Formula & Symmetry & Theory & Remark & Ratio of bulk to shear moduli (K/G) & Longitudinal sound velocity [km/s] & Transverse acoustic velocity [km/s] & Mean sound speed [km/s] & T_D [K] & κ_ph,min [W/m·K] \\
\hline
AuMg5 & Cmcm, no. 63 & r²SCAN & metallic, and in good metals electrons carry most of the heat & 2.13 & 4.23 & 2.27 & 2.54 & 273 & 0.64 \\